Simulation summary

formula & case & theory & remark & result \\
\hline
half-monolayer (2×1) phase of O in triply coordinated sites on Mo(110) & F atom (bonded to W, and to Mo of the surface; one of 2 alike) of intact adsorbed WF6, adsorbate coverage of 0.89 per nm² & RPBE ΔSCF on r2SCAN+rVV10 geometries & not checked against measurements & F 1s XPS chemical shift referenced to F bonded to W in the free WF₆ molecule after addition of the adsorbate-free surface's work function -3.92 eV \\
monoclinic hafnium dioxide & Ti in an interstitial position (Tiᵢ), charge +1, spin 1/2, about Ci symmetry, nucleus: O with 4 Hf at 2.14 to 2.24 Å, 4.81 Å from the atom with the most spin, mean of 2 alike & HSE06 & - & ¹⁷O isotropic hyperfine coupling constant -1.13 MHz; electron–nuclear dipolar coupling constant T for ¹⁷O (A∥ = A_iso + 2T) -0.26 MHz; quadrupolar coupling constant χ of oxygen-17 -0.78 MHz; electric field gradient asymmetry parameter 0.68; local spin population from Voronoi analysis 0.001 electrons; N_p↑ − N_p↓ in the atom's PAW sphere 0.001 electrons \\
inward diffusion of H at the Al/Sc-terminated Al3Sc(111) surface & 1.1 H atoms/nm², from its most stable site on the surface to that up to 2.15 Å deep, no tunneling & BEEF-vdW + harmonic transition-state theory on rescaled rev-vdW-DF2 geometries and vibrations & not checked against measurements & decimal logarithm of the rate constant k in reciprocal seconds at 200 °C 5.5; decimal logarithm of the rate constant k in reciprocal seconds at 300 °C 6.9; decimal logarithm of the rate constant k in reciprocal seconds at 400 °C 7.9 \\
gaseous SnF(NH2)2⁺ & singlet, cation of: diamidofluorotin & ωB97X-D3(BJ) & - & distance between Sn and F 1.868 Å; distance from the tin centre to a ligand nitrogen atom 1.916 Å; fluorine–tin–nitrogen angle 113 deg; N-Sn-N bond angle 134 deg \\
Si3N4 & recoiling N atom, β-Si3N4 structure, on a threefold axis, bonded to 3 Si, 182-atom cell at 0 K, kicked along [0.03 -0.27 0.24 1], 41° from pointing at a bonded neighbour, on a line that passes 0.9 Å from the N atom 2.7 Å ahead, one trajectory after a recoil of 17.2 eV & r2SCAN & not checked against measurements & max. PE over trajectory frames (perfect lattice taken as zero) 14.68 eV \\
CCHCH₂CCCH₂CH₂CO* + O* → CCHCHCCCH₂CH₂CO* + OH* on Ir(211) & - & rev-vdW-DF2 & - & d(C–H) at the transition state for the bond being cleaved 1.41 Å; transition-state H–O distance for the bond being formed 1.26 Å; transition-state imaginary-mode wavenumber with immobile slab atoms, sign dropped 1549 cm⁻¹; net Bader charge of the adsorbate at the transition state -1.40 e; ZPE correction to the forward barrier -0.14 eV \\
the reaction MoO2(NH2)Br2* → MoO2Br2* + NH2* on Mo/N-terminated β-Mo2N(001) & - & RPBE//rev-vdW-DF2 & this method puts whole depositions too far uphill & energy change of the surface reaction, each species adsorbed on its own -0.43 eV \\
host O atom near the interface of a-Al₂O₃ on a-In₃GaZn₂O₈ & 4.2 Å into the amorphous In3GaZn2O8 from interface 2, total charge +1, reaction: O-H → H on another O, sought towards the channel's middle & r2SCAN + transition-state theory with a kT/h prefactor & one path at one site in one model; the products have a lower arrangement; not checked against measurements & decadic logarithm of the ZPVE-corrected rate constant of the reverse reaction in s⁻¹ at 125 °C 9.2; decadic logarithm of the ZPVE-corrected rate constant of the reverse reaction in s⁻¹ at 400 °C 11.0 \\